Simulation summary

Compound  Case  Functional  Remark  Result
the gas-phase dissociative electron attachment e⁻ + CrO2HEt → CrO2Et + H⁻  -  r2SCAN-D4//ωB97X-D3(BJ)  not checked against measurements; the double hybrid and the other functionals disagree  thermochemical threshold energy at 0 K 1.65 eV
the reaction W(cyclo[CCHCHCHCH])* → W* + cyclo[CCHCHCHCH]* on W(110)  -  rev-vdW-DF2  this method missed its lab check; no saddle, and the path may rise further  energy of the proposed path's top above the adsorbed reactant 0.42 eV
O vacancy near the interface of SiO₂ on Si-strained Si₀.₅Ge₀.₅(001)  layer: amorphous SiO₂, distance from interface 1: 2.7 Å, bonded atoms: 2 Si  hybrid DFT (HSE06)  one site in one model; one charge is only metastable; not converged with the cell's size; this method missed its lab check  mass-weighted displacement ΔQ between the charge states (+2/+1) 4.0 amu^½ Å
reaction H2O* + O* → 2 OH* on Mo(110) precovered with 10.7 O per nm²  surface cell area 1.12 nm²  harmonic transition-state theory on rev-vdW-DF2  this method missed its lab check on clean surfaces' barriers; the layer rearranges into a lower form than its reference; the layer has a lower arrangement that the search missed  log10 of the forward rate constant in s⁻¹ (200 °C, per site at unit coverages) 9.2; log10 of the forward rate constant in s⁻¹ (300 °C, per site at unit coverages) 9.7; log10 of the forward rate constant in s⁻¹ (400 °C, per site at unit coverages) 10.1
amorphous InGaZnO_x (In/Ga/Zn molar ratio 3/1/2)  O atom (bonded to 2 In and 2 Zn; to 2 In and 1 Zn without the defect; 3.93 Å from the defect) at interstitial H (charge +1; as a hydroxyl; nearest metals Zn at 2.3 Å, Zn at 2.3 Å, In at 2.6 Å, In at 2.9 Å and In at 3.0 Å)  LAK on r2SCAN geometries  such values missed their lab check; a learned potential made the glass  quadrupole coupling C_Q of ¹⁷O -2.37 MHz
InGaZnO₄ with an amorphous structure  Zn atom (bonded to 4 O; 2.85 Å from the defect) at an O vacancy holding two H (charge +2; as one H on metal and a hydroxyl; the missing O was bonded to 3 In and 1 Zn; nearest metals In at 1.8 Å, Zn at 2.0 Å, In at 2.4 Å, In at 2.6 Å and Ga at 3.5 Å)  DFT (r2SCAN)  not checked against measurements; a learned potential made the glass; includes a lasting rearrangement of the glass; without the cell's charged background, about 0.2 eV higher per unit of positive charge; with the core hole its sign may differ  initial-state Zn 1s binding-energy shift (relative to its element's mean in the defect-free film) -0.25 eV; initial-state Zn 1s binding-energy shift (relative to the same atom without the defect) -0.15 eV
interstitially dissolved hydrogen at the asymmetric 70° boundary between (10 6̄ 4̄ 1) and (8 6̄ 2̄ 9̄) facing planes in hcp ruthenium  MLIP stability rank 3/112 (rank 1 most stable), solute coverage 0.99 atoms/nm²  DFT (r2SCAN)  -  shortest H-Ru distance 1.83 Å; Bader charge of the H solute -0.21 e; Voronoi volume of the H solute 10.1 Å³
reaction chain-C6* → CCCCC* + C* on Ru/Si-terminated CsCl-type RuSi(110)  chain-C6: a chain of bare carbon atoms  RPBE//rev-vdW-DF2  not checked against measurements  reaction energy (each species adsorbed separately) 0.83 eV
Si (silicon)  Ta interstitial, minimum-energy configuration at every charge state  DFT (r2SCAN)  -  relaxation volume (charge +2, Fermi level at the valence band top) 11.2 Å³; relaxation volume (charge +2, Fermi level at the conduction band bottom) 5.6 Å³; slope of the formation energy with tensile biaxial strain in the (001) plane (charge +2, Fermi level at the valence band top) -86 meV/%; slope of the formation energy with tensile strain under uniaxial stress along [110] (charge +2, Fermi level at the valence band top) -40 meV/%
amorphous InGaZnO_x (In/Ga/Zn molar ratio 1/3/2)  O atom (bonded to 3 Ga; 3.66 Å from the defect) at interstitial H (charge -1; as a hydroxyl; nearest metals Ga at 2.5 Å, Zn at 2.5 Å, Ga at 2.6 Å, In at 3.0 Å and Zn at 3.4 Å)  DFT (r2SCAN)  such values missed their lab check; a learned potential made the glass; metals trap two of the electrons, and in HSE06 such forms are almost never as stable as charge +1  quadrupole coupling C_Q of ¹⁷O 5.35 MHz; field-gradient asymmetry η 0.53
polar Pca2₁ HfO₂ containing Ni on 9.38% of cation sites together with compensating O-site vacancies on 4.69% of O sites  zero stress, one Hf₂₉Ni₃O₆₁ SQS supercell, coherent switching, oxygen moving across the cation planes, Pbcm pathway  r2SCAN+rVV10  not checked against measurements  switching barrier 166.6 meV per formula unit; energy of the reversed state relative to the start, with the dopants left in place 44.4 meV per formula unit; spontaneous polarization (half the charge switched along c) 71.3 μC/cm²
amorphous InGaO_x (In/Ga = 3/1)  In atom (bonded to 6 O at 2.14 to 2.29 Å), defect-free quenched configuration #3  HSE06 on r2SCAN geometries  such values missed their lab check, which had only other elements; a learned potential made the glass  quadrupole coupling C_Q of ¹¹⁵In -181 MHz